First-principles data

According to r²SCAN-D4//ωB97X-D3(BJ), the gas-phase dissociative electron attachment e⁻ + ICN → CN + I⁻ (parent molecule: cyanogen iodide) (remark: not checked against measurements) has a thermochemical onset at 0 K of 0.32 eV.
At the r²SCAN+rVV10 level, the 180° domain wall on (100) in polar orthorhombic (Pca21) HfO2 (with the tetragonal pattern kept and the polar layers shifted by half a cell, strained across the polar axis by 0% along a and -3% along b) (remark: not checked against measurements) shows a domain wall energy per unit area of 577.4 mJ/m², an E$_{b}$ for whole-wall migration by one step, oxygen staying within its cation tetrahedron of 8.4 mJ/m², a critical field for rigid domain-wall motion at 0 K with oxygen remaining in its cation tetrahedron of 1.1 MV/cm, a ΔP across the domain wall with O confined to its cation tetrahedron of 118.8 μC cm⁻² and an expansion across the domain wall of 13 pm.
At the LAK on r²SCAN geometries level, a Ga atom (bonded to 4 O at 1.86 to 1.97 Å) in amorphous In-Ga oxide (In:Ga = 3:1) (defect-free, quenched sample 2) (remark: such values missed their lab check; a learned potential made the glass; the sign means little, as η is near 1) shows a ⁷¹Ga QCC (C_Q) of 30.2 MHz.
At the a mean-field microkinetic model on rev-vdW-DF2 (worse than guessing on published processes) level, AB-type thermal ALD of Rh on Rh(111) (A = [RhCl(PF3)2]2, B = CH3OH) (doses: 10 Pa for 2 s then 100 Pa for 10 s, with 5 s purges) (remark: this model missed its lab check; no growth of Rh; that may be false, as this functional puts deposition too far uphill) shows a net GPC (Rh, 100 °C) of 0.00 atoms/nm² and a net GPC (Rh, 300 °C) of 0.021 atoms/nm².
According to hybrid DFT (HSE06), a Ga dopant on a Zr site (GaZr) in monoclinic ZrO$_{2}$ (most stable geometry for each charge state) (remark: not checked against measurements) has a V$_{rel}$ (q = -1, E$_{F}$ = VBM) of -2.2 Å³, a charge-state -1 relaxation volume, Fermi level pinned to the conduction band edge of -1.7 Å³, a rate of change of the formation energy with equibiaxial tensile strain in (001), charge -1, Fermi level at the top of the valence band of 79 meV/% and a strain sensitivity of the charged-state formation energy at the VBM, q = -1, uniaxial tensile stress along [100], signed per unit tensile strain of -15 meV/%.
At the DFT-PBEsol level, YIrSi (Pnma, No. 62) (r2SCAN-optimized geometry with lattice parameters b < a < c) shows a ρλ along the a axis at constant λ of 33.4 ×10⁻¹⁶ Ω m², a resistivity–mean free path product for transport along b, constant-λ approximation of 20.0 ×10⁻¹⁶ Ω m², a product of bulk resistivity and electron mean free path for current along c, with constant mean free path of 29.2 ×10⁻¹⁶ Ω m² and a ρ·λ (constant-MFP model, with ρ taken as 3/Tr σ) of 26.3 ×10⁻¹⁶ Ω m².
At the r²SCAN+rVV10 level, the band of the Si-O stretch of OH bonded to Si (mixed with the motion of the slab's own bonds; one mode per cell) at the reacting site after the step O-H* + RuCp2 → O-Ru(C5H5)* + CpH on α-cristobalite SiO2(101) with 4.9 single silanols per nm² (1.6 nm² cell) (remark: such values missed their lab check in r2SCAN+rVV10; the product may have lower forms) shows a harmonic frequency of 927 cm⁻¹ and a harmonic frequency ω of the deuterated analog (D for H) of 928 cm⁻¹.
According to harmonic transition-state theory on rev-vdW-DF2, the reaction Mo((CH3)3CN)2(N(CH3)2)* → Mo((CH3)3CN)(N(CH3)2)* + (CH3)3CN* on Mo(111) (remark: this method missed its lab check on barriers) has a 200 °C forward rate constant, log10(k/s⁻¹) of 9.6, a 300 °C forward rate constant, log10(k/s⁻¹) of 10.2, a 400 °C forward rate constant, log10(k/s⁻¹) of 10.6 and a common logarithm of the rate constant of the back reaction in s⁻¹ per site, at 300 °C and unit coverages of 3.8.
According to scalar-relativistic r²SCAN, a pair of neutral Ta and Au atoms in vacuum (lowest electronic state located, positive if the negative end points away from Au) has a net electric dipole at a pair distance of 1 Å of -1.36 D, a net electric dipole at a pair distance of 1.1 Å of -1.72 D, a net electric dipole at a pair distance of 1.2 Å of -2.17 D, a net electric dipole at a pair distance of 1.3 Å of -1.20 D, a net electric dipole at a pair distance of 1.4 Å of -1.66 D and a net electric dipole at a pair distance of 1.5 Å of -2.11 D.
According to optB88-vdW on rev-vdW-DF2 geometries, an ordered monolayer of the sulfonic acid C4H10O3S (R-SO3H → RSO3* + ½ H2, R = butyl) on W(110) (clean surface) (molecular coverage 4.72 nm⁻², 1 per periodic cell) (remark: this kind of calculation missed its lab check; such changes were mostly too negative; noisy by about 0.05 eV) has a ΔΦ of -3.42 eV.
At the ωB97X-D3(BJ) level, the transition state of the gas-phase protolysis SiHCl3 + H2O2 → SiHCl2OOH + HCl (singlet path) shows an unsigned imaginary frequency ν$_{i}$ of 515 cm⁻¹ and a total Hirshfeld charge of the reactant 1 fragment of -0.15 e.
At the r²SCAN+rVV10 level, HfO$_{2}$:N in the monoclinic P21/c phase, N on 6.25% of the anion sublattice, compensating V_O on 3.12% of sites (variable-cell relaxation to zero stress, Hf$_{32}$O$_{58}$N$_{4}$ supercell) shows a density ρ of 10.079 g cm⁻³ and an effective polar phonon wavenumber of 350 cm⁻¹.
At the r²SCAN+rVV10 level, a surface Al atom (bonded to 3 N, and to C of the adsorbate; 0.1 Å above the adsorbate-free surface's top heavy atom) beside reacted CF2 (split into CF (on Al and N) and F (on Al)) on clean (10$\bar{1}$0)-oriented AlN surface (surface coverage 1.08 nm⁻²) (remark: other products may be lower) shows a d$_{min}$(Al–N) of 1.85 Å, a longest Al–N bond of 1.95 Å and a distance from surface Al to the bonded C atom of the adsorbate of 2.02 Å.
At the optB88-vdW//rev-vdW-DF2 level, the reaction RuO(CH2CHCHCH2)* → Ru(CH2CHCHCH2)* + O* on Ru(0001) (remark: the same calculation in rev-vdW-DF2 missed its lab check) shows an intrinsic activation energy of the surface step, from the adsorbed reactant of 0.30 eV.
According to RPBE//rev-vdW-DF2, the NiSi (100) surface (Pnma, No. 62) (outer planes as cut: Ni/Ni/Si/Si at depths of 0.0/0.1/1.0/1.7 Å, axes: 5.2 × 3.4 × 5.6 Å) (remark: not checked against measurements) has a work function Φ of 4.6 eV. When NiSi (Pnma) is measured, the work function is 4.84 eV (approximate value).
According to ωB97M-V/SMD//B3LYP-D4, H$_{3}$O⁺-promoted acid hydrolysis of the Si–O bond of the SiF$_{3}$–OB(OH)$_{2}$ cluster in water (model of borosilicate glass) (3 added explicit waters, c(etchant) = 1 mol/L, associative path instead of the lowest path located) (remark: this method missed its lab check; rough, as a constrained structure stands in for a saddle; probably too high, as the hydronium must stay beside the bond) has a maximum Gibbs energy rise from the reactants or any minimum to a later transition state at 25 °C of 71.9 kJ mol⁻¹.